First-principles data

Within MEAM (force field), Ni2Cu13 (P-1, #2) is found to have a lowest zone-centre optic mode frequency (negative when imaginary) of 109.6 cm⁻¹.

Zr3RhCo2Ga3 (P-62m, #189) was studied in PET-OMat-S (machine-learned potential), where its lowest zone-centre optic mode frequency (negative when imaginary) equals 109.5 cm⁻¹.

MgNiSn2 (Cmmm, #65) was studied in MACE-MPA-0 (machine-learned potential), where its lowest zone-centre optic mode frequency (negative when imaginary) equals 71.35 cm⁻¹.

Be4CdTe5 (I-4m2, #119) was studied in PET-OMAD-S+D3(BJ) (machine-learned potential), where its lowest zone-centre optic mode frequency (negative when imaginary) equals 41.13 cm⁻¹.

Ba2HfS2Se2 (I4/mmm, #139) was studied in DFT (PBEsol), where its lowest zone-centre optic mode frequency (negative when imaginary) equals 55.34 cm⁻¹.

Within MACE-MPA-0 (machine-learned potential), FePt4Zn (P4/mmm, #123) is found to have a lowest zone-centre optic mode frequency (negative when imaginary) of 54.32 cm⁻¹.

Within DFT (PBEsol), Sc5MoN6 (C2/m) is found to have a lowest zone-centre optic mode frequency (negative when imaginary) of 182.5 cm⁻¹.

AgSn2As3 (Cc, #9) was studied in PET-OMat-S (machine-learned potential), where its lowest zone-centre optic mode frequency (negative when imaginary) equals 25.20 cm⁻¹.

Ni5GeAs2 (Immm, #71) was studied in PET-OMat-S (machine-learned potential), where its lowest zone-centre optic mode frequency (negative when imaginary) equals 82.76 cm⁻¹.

Fe2CoNi3 (Cmmm, #65) was studied in DFT (PBEsol), where its lowest zone-centre optic mode frequency (negative when imaginary) equals 176.6 cm⁻¹.

Within MACE-MPA-0 (machine-learned potential), Rh2CoAl (P3m1, #156) is found to have a lowest zone-centre optic mode frequency (negative when imaginary) of 82.66 cm⁻¹.

Y5CuTe4 (I4/m, #87) was studied in PET-OMat-S (machine-learned potential), where its lowest zone-centre optic mode frequency (negative when imaginary) equals 50.87 cm⁻¹.

HgZn3SSe3 (Cm) was studied in DFT (PBEsol), where its lowest zone-centre optic mode frequency (negative when imaginary) equals 28.40 cm⁻¹.

Within PET-OMAD-S (machine-learned potential), Ca3PdAl3Ge2 (P-62m) is found to have a lowest zone-centre optic mode frequency (negative when imaginary) of 115.5 cm⁻¹.

Within EAM (force field), CoCu3 (P-6m2, #187) is found to have a lowest zone-centre optic mode frequency (negative when imaginary) of 72.21 cm⁻¹.

ordered In0.2Al0.8P0.8As0.2 (R3m, #160) was studied in PET-OMAD-S+D3(BJ) (machine-learned potential), where its lowest zone-centre optic mode frequency (negative when imaginary) equals 44.14 cm⁻¹.

Cs4RuO4 (C2/m, #12) was studied in DFT (PBEsol), where its lowest zone-centre optic mode frequency (negative when imaginary) equals 55.58 cm⁻¹.

Within rVV10, NbFeS5 (P21/m, #11) is found to have a lowest zone-centre optic mode frequency (negative when imaginary) of 64.40 cm⁻¹.

Within EAM (force field), TaW2Mo (Imm2, #44) is found to have a lowest zone-centre optic mode frequency (negative when imaginary) of 123.5 cm⁻¹.

Within rVV10, WReS4 (Pmmn) is found to have a lowest zone-centre optic mode frequency (negative when imaginary) of 24.02 cm⁻¹.

MgAgCu (P4/nmm, #129) was studied in PET-MAD-S 1.6 (machine-learned potential), where its lowest zone-centre optic mode frequency (negative when imaginary) equals 82.64 cm⁻¹.

WPt12 (Im-3, #204) was studied in DFT (PBEsol), where its lowest zone-centre optic mode frequency (negative when imaginary) equals 61.24 cm⁻¹.

ordered Mg0.5Cd0.25Zn0.25S (Cm, #8) was studied in PET-OMAD-S (machine-learned potential), where its lowest zone-centre optic mode frequency (negative when imaginary) equals 53.16 cm⁻¹.

Sb2SeTe2 (P21/m, #11) was studied in rVV10, where its lowest zone-centre optic mode frequency (negative when imaginary) equals 36.69 cm⁻¹.

Within DFT (PBEsol), Ca6AuSb2 (P-62m, #189) is found to have a lowest zone-centre optic mode frequency (negative when imaginary) of 63.87 cm⁻¹.

Mg2Lu Laves phase was studied in DFT (PBEsol), where its lowest zone-centre optic mode frequency (negative when imaginary) equals 49.87 cm⁻¹.

Within PET-OMat-S (machine-learned potential), Na2PdH6 (Fm-3m, #225) is found to have a lowest zone-centre optic mode frequency (negative when imaginary) of 131.9 cm⁻¹.

Within SevenNet-l3i5 (machine-learned potential), CaScAu4 (P4/mmm, #123) is found to have a lowest zone-centre optic mode frequency (negative when imaginary) of 51.08 cm⁻¹.

Within DFT (PBEsol), K2SrZn2S4 (C2/m) is found to have a lowest zone-centre optic mode frequency (negative when imaginary) of 57.05 cm⁻¹.

Within MACE-MPA-0 (machine-learned potential), CsMnBiCl6 (P312, #149) is found to have a lowest zone-centre optic mode frequency (negative when imaginary) of 32.47 cm⁻¹.

Within DFT (PBEsol), ZrCoSi3 (Cmmm, #65) is found to have a lowest zone-centre optic mode frequency (negative when imaginary) of 98.89 cm⁻¹.

Within MACE-MPA-0 (machine-learned potential), SmScGe (I4/mmm, #139) is found to have a lowest zone-centre optic mode frequency (negative when imaginary) of 69.87 cm⁻¹.